Simulation summary

La2W3O12 (space group #15) by HSE06 → energy of formation -2.69 eV per atom [experiment: formation enthalpy = -4540 kJ/mol]